PET-OMAD-S (machine-learned potential) predicts that Y₅CN₄ (I4/m) has an atomic volume of 14.6 Å³/atom. LAK predicts that Y₆In₂CN (P4/mmm) has a mean density of states in a window of roughly ±0.2 eV centred on EF of 0.321 states/eV per atom.